Simulation summary

Calculations on interstitial Rh in monoclinic HfO2 (space group P21/c) (net spin 0 μB at charge +1 and 1 μB at charge 0) with hybrid DFT (HSE06) (remark: one charge is never the lowest (negative U); a lower electronic state was found; the host also self-traps holes; such values missed their lab check) yield an emission width at 0 K (hole capture at charge 0) of 0.53 eV. With r2SCAN+rVV10, we obtain for adsorbed Rh cluster of size n = 5 on Mo(110) (minimum-energy configuration found, non-reacted with the surface) (remark: this method missed its lab check) a binding energy per atom against isolated adatoms (positive if bound) of 0.17 eV, an energy to detach one atom as an isolated adatom of 0.29 eV, an energy per atom relative to the bulk metal of -0.38 eV, a binding energy per atom against free atoms (positive if bound) of 6.16 eV and an energy to split into adsorbed clusters of 3 and 2 atoms of 0.51 eV. With HSE06 on r2SCAN geometries, we obtain for an O atom (bonded to 1 In and 3 Ga; 3.70 Å from the defect) at an O vacancy (charge +2; the missing O was bonded to 1 In, 1 Ga and 2 Zn; nearest metals Zn at 2.0 Å, Ga at 2.1 Å, Zn at 2.1 Å, In at 2.9 Å and Zn at 3.1 Å) in a-InGaZnO4 at a low density of 4.75 g/cm³ (remark: such values missed their lab check; a learned potential made the glass) a quadrupole coupling C_Q of ¹⁷O of 3.08 MHz. With r2SCAN+rVV10, we obtain for Fe adatom on a free-standing 1H-WS2 monolayer containing a single top-layer S vacancy (remark: this method missed its lab check) a binding energy (at its deepest site, against the free atom, positive if bound) of 3.63 eV, an energy relative to the free atom (at the transition state for passing through) of 0.56 eV, an energy relative to bulk Fe (at its deepest site) of 1.26 eV, an energy relative to bulk Fe (at the transition state for passing through) of 5.44 eV, an energy relative to an adatom on the pristine sheet (at its deepest site) of -1.97 eV and an energy relative to an adatom on the pristine sheet (at the transition state for passing through) of 2.21 eV. Calculations on the gas-phase dissociative ionization e⁻ + SiF(NMe2)3 → Si(NMe2)3⁺ + F + 2 e⁻ with PBE0-D3(BJ)//ωB97X-D3(BJ) (remark: not checked against measurements) yield a thermochemical threshold energy at 0 K of 11.73 eV. Calculations on gaseous Sr(OH) (name: hydroxostrontium) with ωB97X-D3(BJ) yield a harmonic wavenumber (mode 1 of 4 in ascending order) of 383 cm-1, a harmonic wavenumber (mode 2 of 4 in ascending order) of 390 cm-1, a harmonic wavenumber (mode 3 of 4 in ascending order) of 537 cm-1 and a harmonic wavenumber (mode 4 of 4 in ascending order) of 3989 cm-1. With r2SCAN-D4//ωB97X-D3(BJ), we obtain for the gas-phase dissociative electron attachment e⁻ + ScCl2(SMe) → ScCl(SMe)⁻ + Cl (remark: not checked against measurements) a thermochemical threshold energy at 0 K of 4.13 eV. With r2SCAN with a full core hole, we obtain for an O atom (neighbours In at 2.03 Å (which has 5 O), In at 2.05 Å (6 O), In at 2.08 Å (6 O)) in amorphous In-Ga-Zn oxide (In:Ga:Zn = 3:1:2) (defect-free, quenched sample 3, 1 eV broadening, energy scale calibrated to ZnO's measured peak) (remark: such values missed their lab check; a learned potential made the glass) an onset of the O K-edge absorption (where the cross-section reaches 0.25 Mb) of 531.74 eV, a centroid of the O K-edge absorption (over 528 to 548 eV) of 538.44 eV, a peak energy of the O K-edge absorption (1st of 3 peaks) of 533.7 eV, a peak energy of the O K-edge absorption (2nd of 3 peaks) of 539.2 eV and a peak energy of the O K-edge absorption (3rd of 3 peaks) of 544.8 eV. With RPBE + harmonic transition-state theory on rescaled rev-vdW-DF2 geometries and vibrations, we obtain for outward oxygen transport at the (111)-oriented iridium surface (subsurface (up to 2.15 Å deep) → surface, most stable site of each, for the weakest-bound O at 5.2 atoms/nm² (3/cell), others still adsorbed) (remark: not checked against measurements; rough, as the saddle is mainly a motion of other atoms) a log10 of the rate constant in s⁻¹ (200 °C) of 10.8, a log10 of the rate constant in s⁻¹ (300 °C) of 11.3 and a log10 of the rate constant in s⁻¹ (400 °C) of 11.6. Calculations on a Si atom (in Cl3H2HfO3Si; bonded to 3 O, and to O of the surface) of the adsorbed product of the step Si-O-H* + HfCl4 → Si-O-HfCl3* + HCl (earlier: SiCl4 binds at O-H and loses Cl as HCl, then H2O replaces the grafted group's Cl with OH, releasing HCl (three times)) on α-cristobalite SiO2(101) with 4.9 Q³ silanols/nm² (θ = 0.61 nm⁻²) with PBEsol ΔSCF on r2SCAN+rVV10 geometries (remark: not checked against measurements; the product may have lower forms) yield a core-level Si 2p3/2 binding-energy shift (relative to Si bonded to 4 Cl in gaseous SiCl4) of -1.94 eV. Calculations on diffusion of the Si self-interstitial along the (011) twin boundary in MnP-type NiSi with DFT-PBEsol (remark: not checked against measurements; the defect's lowest form includes an antisite, and might come apart) yield a segregation energy from the same defect in bulk NiSi (negative if bound) of -0.49 eV. With RPBE//r2SCAN+rVV10, we obtain for tetrakis(dimethylamido)hafnium adsorbed on clean Ru(0001) surface (slab cell with a surface area of 1.01 nm²) (remark: not checked against measurements; crowded by its periodic images) a molecular adsorption energy (negative if bound) of 0.35 eV. Calculations on the gas-phase reaction MoOF4 + SiH(OSiH3)3 → MoO(Si(OSiH3)3)F3 + HF (second reactant: a molecular model of a hydride; surface modeled: silica) with PW6B95-D3(BJ)//ωB97X-D3(BJ) (remark: not checked against measurements) yield a reaction enthalpy at 298 K of 76.8 kJ/mol. With DFT (r2SCAN), we obtain for Si2W (space group I4/mmm, no. 139) (C11b structure, uniaxial compression along [001], all other stress components relaxed) (remark: past the first instability in r2SCAN) a true compressive stress (at 30% compressive strain) of 469.2 GPa. Calculations on the gas-phase reaction Si(CH3)3(OCH(CH2N(CH3)2)(CH3)) → Si(CH3)3(OC(CH2)(CH3)) + HN(CH3)2 with RPBE//PBE0-D3(BJ) (remark: not checked against measurements) yield a reaction enthalpy at 298 K of 3.5 kJ/mol. Calculations on the reaction Si-O + HBr → Si-Br + H-O of one molecule with one Si-O bond in carbon-bridged OSG (SiCOH) with bridging CH2:O = 1:3 (model Si32C16O48H32) (scissile bond of 1.62 Å chosen to give a low-energy product, attacked Si center 4-fold coordinated by O, departing O 2-fold by Si with a bond angle of 131°) with r2SCAN+rVV10 (remark: this method missed its lab check on reaction energies; the glass is a bond-switching model) yield a free energy of reaction (each gas at 1 bar, 25 °C) of 0.57 eV, a free energy of reaction (each gas at 1 bar, 400 °C) of 1.13 eV and a free energy of reaction (each gas at 1 bar, 900 °C) of 1.85 eV.